Task: estimate the HSE result for the fluorine–carbon complex (F_i–C_N) in GaN (gallium nitride) (remark: C_N–F_i(+1) can rearrange into a lower defect; the host may rearrange around C_N–F_i(+1); C_N–F_i can rearrange into a lower defect; the host may rearrange around C_N(+3); F_i can rearrange into a lower defect).
Answer: E_b (Fermi energy at the valence band edge, isolated defects minus complex) 1.86 eV

Task: estimate the r²SCAN result for the fluorine–indium complex (F_i–In_Hf) in monoclinic HfO2 (remark: In_Hf–F_i(0) can rearrange into a lower defect; the host may rearrange around In_Hf–F_i(0); In_Hf–F_i can rearrange into a lower defect; the host may rearrange around F_i(0); F_i can rearrange into a lower defect).
Answer: E_b (In_Hf× + F_i× → (In_Hf-F_i)×, isolated defects minus complex) 1.24 eV

Q: What does PBE0 give for the silicon–magnesium complex (Si_Al–Mg_Al) in alpha-Al2O3 (remark: some electrons of Mg_Al–Si_Al(-4) may be the host's own; some electrons of Si_Al(-3) may be the host's own)?
A: The E_b (Mg_Al′ + Si_Al′′′ → (Mg_Al-Si_Al)′′′′, isolated defects minus complex) is -0.60 eV.

Task: estimate the PBE0 result for the sulfur–hafnium complex (S_O–Hf_Ga) in beta-Ga2O3 (#12).
Answer: E_b (Hf_Ga• + S_O•• → (Hf_Ga-S_O)•••, isolated defects minus complex) -1.07 eV and E_b (Hf_Ga• + S_O× → (Hf_Ga-S_O)•, isolated defects minus complex) -0.56 eV

Q: What does PBE0 give for the vacancy–lanthanum complex (V_O–La_Zr) in monoclinic ZrO2 (#14)?
A: The E_b (La_Zr× + V_O•• → (La_Zr-V_O)••, isolated defects minus complex) is 0.58 eV, the E_b (La_Zr′ + V_O•• → (La_Zr-V_O)•, isolated defects minus complex) is 1.06 eV, the E_b (La_Zr′ + V_O• → (La_Zr-V_O)×, isolated defects minus complex) is 0.78 eV, the E_b (La_Zr′ + V_O× → (La_Zr-V_O)′, isolated defects minus complex) is 0.28 eV and the E_b (La_Zr′ + V_O′ → (La_Zr-V_O)′′, isolated defects minus complex) is 0.13 eV.

Q: What does HSE give for the oxygen–oxygen complex (O_C–O_C) in 4H-SiC (remark: O_C–O_C(+4) may not be converged)?
A: The E_b (Fermi energy at the valence band edge, isolated defects minus complex) is -1.59 eV.

Q: What does HSE give for Al on Si's site next to Al on Si's site in β-Si3N4 (P63/m)?
A: The E_b (Al_Si× + Al_Si× → (Al_Si-Al_Si)×, isolated defects minus complex) is 0.20 eV, the E_b (Al_Si′ + Al_Si× → (Al_Si-Al_Si)′, isolated defects minus complex) is 0.27 eV and the E_b (Al_Si′ + Al_Si′ → (Al_Si-Al_Si)′′, isolated defects minus complex) is -0.74 eV.

Q: What does PBE0 give for Zr on Si's site next to interstitial F in alpha-quartz SiO2 (P3221) (remark: Zr_Si–F_i can rearrange into a lower defect; F_i can rearrange into a lower defect)?
A: The E_b (Zr_Si× + F_i× → (Zr_Si-F_i)×, isolated defects minus complex) is 0.82 eV and the E_b (Zr_Si× + F_i′ → (Zr_Si-F_i)′, isolated defects minus complex) is 0.93 eV.

Task: estimate the PBE0 result for the hydrogen–tin complex (H_i–Sn_Ga) in monoclinic InGaZnO4 (indium gallium zinc oxide) (#10) (chemically ordered alloy).
Answer: E_b (Sn_Ga• + H_i• → (Sn_Ga-H_i)••, isolated defects minus complex) -0.45 eV

Q: What does HSE give for O on N's site next to interstitial H in BN (F-43m)?
A: The E_b (O_N• + H_i• → (O_N-H_i)••, isolated defects minus complex) is -0.64 eV and the E_b (O_N• + H_i′ → (O_N-H_i)×, isolated defects minus complex) is 2.31 eV.

Q: What does HSE give for the gallium–aluminum complex (Ga_Hf–Al_Zr) in monoclinic HfZrO4 (hafnium zirconium oxide) (#7) (chemically ordered alloy)?
A: The E_b (Al_Zr′ + Ga_Hf′ → (Al_Zr-Ga_Hf)′′, isolated defects minus complex) is 0.14 eV.

Task: estimate the PBE0 result for the vacancy–magnesium complex (V_Al–Mg_Al) in AlN (aluminum nitride) (remark: Mg_Al–v_Al can rearrange into a lower defect; v_Al can rearrange into a lower defect).
Answer: E_b (Mg_Al′ + V_Al• → (Mg_Al-V_Al)×, isolated defects minus complex) 0.49 eV, E_b (Mg_Al′ + V_Al× → (Mg_Al-V_Al)′, isolated defects minus complex) 0.00 eV, E_b (Mg_Al′ + V_Al′ → (Mg_Al-V_Al)′′, isolated defects minus complex) -0.29 eV and E_b (Mg_Al′ + V_Al′′ → (Mg_Al-V_Al)′′′, isolated defects minus complex) -0.81 eV